First-principles data

CuCrO2 in P63/mmc, +1.5% biaxial strain in the (0001) plane | PBEsol+DMFT | largest long-lived d-shell local moment in the paramagnetic state: 2.927 μ_B | maximum instantaneous local moment of a d shell: 3.066 μ_B
PbH$_4$ in C2/c, under 2 GPa pressure | HSE06+D3(BJ) | calculated E$_g$ (direct): 4.805 eV
V$_4$C$_2$InSn in P$\bar{6}$m2, lattice parameters set to V$_4$C$_2$SnGe values | SCAN | D(E) averaged from about 0.2 eV below to about 0.2 eV above E$_F$: 0.598 states/eV per atom
Cs$_6$GaBAs$_4$ in C2 | HSE06 | heat of formation: -0.46 eV per atom
NbRh2Al in Fm-3m | RPA@r2SCAN | heat of formation: -0.63 eV per atom
MoCo$_4$Pt in F$\bar{4}$3m, +3% biaxial (001) strain at constant perpendicular cell length | r2SCAN (remark: doubtful) | D(E) averaged from about 0.2 eV below to about 0.2 eV above E$_F$: 1.054 states/eV per atom | DOS spin polarization near E$_F$: -45.21 % | highest spin moment of any atom: 1.965 μ_B | orbital part of the moment on the most strongly magnetic element: 0.071 μ_B | E(ε) − E(0): 30.69 meV per atom | average in-plane stress (σ$_{xx}$ + σ$_{yy}$)/2 (tensile > 0): 12.72 GPa
BaRu2BiP in I4mm | HSE12s | cell volume per atom: 22.8 Å3/atom
Sc$_3$CoGa$_3$Ge$_2$ in P$\bar{6}$2m, +0.75% axial strain in the [1$\bar{1}$00] direction | AM05 | D(E) averaged from about 0.2 eV below to about 0.2 eV above E$_F$: 0.321 states/eV per atom
CuFeBr$_2$I$_2$ in P1, +1% (001) biaxial strain | GW (G0W0@r2SCAN) | calculated bandgap energy: 1.96 eV
D022-type Ni$_3$Al | EAM (force field) | cell volume per atom: 12.1 Å3/atom
Cs$_2$NiBrCl$_5$ in I4mm, +2.4% biaxial (001) strain at constant perpendicular cell length | r2SCAN | E(ε) − E(0): 2.036 meV per atom | average in-plane stress (σ$_{xx}$ + σ$_{yy}$)/2 (tensile > 0): 0.622 GPa
Co4IrAl5 in P4/mmm | r2SCAN | cell volume per atom: 11.8 Å3/atom
ZrIr$_3$B in Pm$\bar{3}$m | PBEsol (remark: without LO-TO splitting) | maximum zone-center phonon frequency (no LO-TO splitting): 633 cm^-1
Cs$_2$SCl$_4$Br$_2$ in I4/mmm | r2SCAN | cell volume per atom: 31.7 Å3/atom
ScHfN in P$\bar{6}$m2, under 10 GPa pressure | r2SCAN | lattice constant a: 3.104 Å | c: 10.41 Å | ρ: 9.084 g/cm3 | ⟨d$_{NN}$⟩: 2.334 Å
Ti$_3$S$_2$Se$_4$ in P3m1 | rev-vdW-DF2 | D(E) averaged from about 0.2 eV below to about 0.2 eV above E$_F$: 0.303 states/eV per atom